Computed values

r2SCAN molecular dynamics run on WSe2, recoiling W atom, 2H polytype, bonded to 6 Se, 150-atom cell at 0 K, at r2SCAN+rVV10's lattice, kicked about 3° off [10-10], 65° from pointing at a bonded neighbour, on a line that passes 1.5 Å from the W atom 2.9 Å ahead, one trajectory after a recoil of 29.7 eV finished: potential energy over the perfect crystal's (at 1057.03 fs) = 17.61 eV
RPBE on rescaled r2SCAN geometries run on rhenium (Re) (P63/mmc), freestanding 2.9 nm thick membrane with (0001) surface orientation, made, 13-layer slab at 300 K, current in the [1-100] direction (remark: not checked against measurements; a lower magnetic state may have been missed) finished: ballistic conductance per width (Fermi level shifted by -0.2 eV) = 45.5 G₀/nm, ballistic conductance per width (Fermi level shifted by -0.1 eV) = 43.0 G₀/nm, ballistic conductance per width (Fermi level shifted by +0.1 eV) = 39.2 G₀/nm, ballistic conductance per width (Fermi level shifted by +0.2 eV) = 38.6 G₀/nm
transition-state theory on r2SCAN+rVV10 run on Zn2SiO4 in the amorphous state, reaction Si-O + NH3 → Si-NH2 + H-O of one molecule with one Si-O bond, for a representative 1.64 Å bond between the Si under attack (bound to 4 O) and the leaving-group O (bound to 1 Si and 2 Zn, at 121° and 125° to the bond) (remark: not checked against measurements; a learned potential made the glass; other bonds change too; may be several orders of magnitude too high; the search is unsure in glasses with a metal; the highest of 2 saddles; includes the molecule's move from another atom, where it may react more easily; rough, as the saddle's unstable mode wasn't resolved; a higher saddle may lie on the way; no tunnelling or back reaction) finished: log10 of the rate constant in s⁻¹ (once the molecule is beside the bond, 25 °C) = -8.5
DFT-HSE06 run on corundum (aluminum oxide), H interstitial adjacent to Ga substituting for Al, charge 0, spin 1/2, about C3 symmetry, nucleus: O with 3 Al at 1.85 to 1.95 Å, 1 Ga at 1.93 Å and 1 H at 2.07 Å, 2.07 Å from the atom with the most spin, mean of 3 alike (remark: this charge is never the stable one) finished: net p spin on the atom (in its PAW sphere) = 0.052 electrons
PBEsol on HSE06 geometries run on monoclinic hafnia, S substituting for O adjacent to S substituting for O, charge +1, spin 1/2, on the O site with 3 Hf at a mean 2.08 Å and the O site with 3 Hf at a mean 2.08 Å, about C1 symmetry, nucleus: S with 4 Hf at 2.40 to 3.08 Å and 1 S at 2.54 Å, part of the defect, 2.54 Å from the atom with the most spin (remark: this charge is never the stable one; the isotropic part lacks core polarization) finished: isotropic ³³S hyperfine coupling a = 78.5 MHz, axial ³³S hyperfine coupling b (A∥ = a + 2b) = 27.2 MHz
DFT-HSE06 run on zinc-blende cadmium telluride (F-43m), Sb substituting for Cd, N↑ − N↓ equivalent to 0 μB at q = +1 and 1 μB at q = 0 (remark: such values missed their lab check) finished: relaxation energy (charge +1, from the geometry of charge 0) = 0.76 eV
ωB97X-D3(BJ) run on protolytic elimination of HF from W(CH3O)2F4 + CH3OH to form W(CH3O)3F3 in the gas phase finished: W-O distance (new bond in the first product) = 1.85 Å, W-O Mayer bond order (new bond in the first product) = 1.21, Hirshfeld charge on the W in the first product = 0.88 e, H-F distance (new bond in the second product) = 0.93 Å, H-F Mayer bond order (new bond in the second product) = 0.97
rev-vdW-DF2 run on SiHI3 on Si-precovered (15.3 nm⁻²) Ni-terminated δ-Ni2Si(100), b<a<c, supercell area of 1.05 nm² (remark: this method missed its lab check on clean surfaces; an adsorbed state may be short-lived; it may split as it lands; the clean surface was searched harder than the layer; it binds differently on the clean surface) finished: change in adsorption energy from the clean surface (positive if weaker) = 1.66 eV
optB88-vdW//rev-vdW-DF2 run on CH3OH* dissociation to CH2OH* and H* on the Rh(111) surface at a Cp precoverage of 1.9 nm⁻², supercell area of 1.57 nm² (remark: the same calculation in rev-vdW-DF2 missed its lab check on clean surfaces' barriers; it binds differently on the clean surface; the clean surface's cell may differ in width) finished: energy of the transition state less that on the clean surface, both relative to the gas = 0.06 eV
HISS + one-dimensional multiphonon theory with HSE06 coupling run on c-silicon, O interstitial adjacent to a substitutional N atom, N↑ − N↓ equivalent to 1 μB at q = 0 and 0 μB at q = -1 (remark: such values missed their lab check badly, and real capture can be far faster) finished: direct multiphonon capture cross-section at 300 K (electron capture at charge 0) = 2e-14 cm²
optB88-vdW//rev-vdW-DF2 run on the reaction ScCp2Cl* + SiH3* → ScCp2* + SiH3Cl* on Sc/Si-terminated ScSi(010) (axes c < a < b) (remark: this method puts whole depositions too far uphill) finished: reaction energy (each species adsorbed separately) = 1.62 eV
ωB97X-D3(BJ) run on gaseous HfH3I finished: dipole moment = 0.13 D